Simulation summary

triclinic C₁₈H₁₈INOS [P1̄]
functional: r2SCAN+rVV10
NN C–H separation: 1.08 Å
NN C–O separation: 1.34 Å
NN C–N separation: 1.35 Å
minimum C–C interatomic distance: 1.36 Å
NN C–S separation: 1.73 Å
NN H–I separation: 2.94 Å

Ru2AuAl3 [P4/mmm]
functional: r2SCAN
NN Ru–Al separation: 2.52 Å
NN Au–Al separation: 2.76 Å

tetragonal Na2 O4 Ta1 Tl1 [I4̄2m]
functional: r2SCAN
NN Ta–O separation: 1.86 Å
NN Na–O separation: 2.31 Å
NN Tl–O separation: 2.84 Å

monoclinic Cu1 F9 Hg2 Rb3 [C2/m]
functional: r2SCAN+U
NN Cu–F separation: 1.93 Å
NN Hg–F separation: 2.20 Å
NN Rb–F separation: 2.83 Å

Be3Mn4Si3O12S [P-43n]
functional: r2SCAN+U
NN Be–O separation: 1.63 Å
NN Si–O separation: 1.63 Å
NN Mn–O separation: 2.07 Å
NN Mn–S separation: 2.46 Å

monoclinic Ca2 Pd2 Sr3 [C2/m]
functional: r2SCAN
NN Ca–Pd separation: 2.90 Å
NN Sr–Pd separation: 3.20 Å

triclinic C₁₀H₁₂N₄O₅ [P1̄]
functional: r2SCAN+rVV10
NN H–O separation: 0.97 Å
NN H–N separation: 1.04 Å
NN C–H separation: 1.07 Å
NN C–O separation: 1.25 Å
NN C–N separation: 1.33 Å

Na4RuN3 [Cc]
functional: r2SCAN
NN Ru–N separation: 1.77 Å
NN Na–N separation: 2.33 Å

trigonal Bi2 Eu1 Mg5 Sb2 [P3̄m1]
functional: r2SCAN+rVV10
NN Mg–Sb separation: 2.85 Å
NN Mg–Bi separation: 2.89 Å
NN Eu–Sb separation: 3.31 Å

monoclinic O7 Pu1 Si2 Yb1 [C2]
functional: r2SCAN
NN Si–O separation: 1.62 Å
NN Yb–O separation: 2.25 Å
NN Pu–O separation: 2.28 Å

orthorhombic Ni1 Si2 Sm3 [Pnma]
functional: r2SCAN
NN Ni–Si separation: 2.46 Å
NN Sm–Ni separation: 2.86 Å

Tl2AgYCl6 [P21/c]
functional: r2SCAN+rVV10
NN Y–Cl separation: 2.63 Å
NN Ag–Cl separation: 2.71 Å
NN Tl–Cl separation: 3.17 Å

La2ZnGa3 [Fmmm]
functional: r2SCAN
NN Zn–Ga separation: 2.49 Å
NN La–Ga separation: 3.33 Å

triclinic C₂₆H₂₀Mn₂N₄O₁₂P₂ [P1̄]
functional: r2SCAN+rVV10
NN H–O separation: 0.99 Å
NN H–C separation: 1.08 Å
NN C–O separation: 1.25 Å
NN N–C separation: 1.33 Å
minimum C–C interatomic distance: 1.36 Å
NN P–O separation: 1.50 Å

monoclinic Ba1 Sb2 Sr1 [Cm]
functional: r2SCAN+rVV10
minimum Sb–Sb interatomic distance: 2.88 Å
NN Ba–Sb separation: 3.39 Å
NN Sr–Sb separation: 3.40 Å

C10H10Br4Cl2N2O2U [P-1]
functional: r2SCAN+rVV10
NN U–Br separation: 2.81 Å

cubic Co24 Mn5 [I4̄3m]
functional: r2SCAN
minimum Co–Co interatomic distance: 2.26 Å
NN Mn–Co separation: 2.49 Å

FePd9Au2 [P4/mmm]
functional: r2SCAN
NN Fe–Pd separation: 2.69 Å
minimum Pd–Pd interatomic distance: 2.69 Å
NN Pd–Au separation: 2.78 Å

tetragonal Mg4 S5 Sc1 [I4/mmm]
functional: r2SCAN
NN Mg–S separation: 2.59 Å
NN Sc–S separation: 2.59 Å

NbON [Fdd2]
functional: r2SCAN
NN Nb–O separation: 2.00 Å
NN Nb–N separation: 2.05 Å

orthorhombic Au6 Ca1 Mg1 [Pmm2]
functional: r2SCAN
minimum Au–Au interatomic distance: 2.83 Å
NN Mg–Au separation: 2.90 Å
NN Ca–Au separation: 2.96 Å

ZrTiGe [P-62m]
functional: r2SCAN
NN Ti–Ge separation: 2.57 Å
NN Zr–Ge separation: 2.85 Å

rhombohedral Ag2 Ba1 Mg4 [R3̄m]
functional: r2SCAN
NN Mg–Ag separation: 2.74 Å
NN Ba–Ag separation: 3.74 Å

CsMgH3 [Pmmn]
functional: r2SCAN
NN Mg–H separation: 1.86 Å
NN Cs–H separation: 3.09 Å